First-principles data

* Hf(OMe)4 adsorbed on α-cristobalite SiO2(101) with 2.4 OSiMe3 and 2.4 OH per nm², molecularly adsorbed at 0.61 per nm²: rev-vdW-DF2//r²SCAN+rVV10 (remark: not checked against measurements; one of several forms of this termination; counts from the monomer, though the vapour can be largely dimers) adsorbate binding energy E_b (more negative = stronger binding) -0.77 eV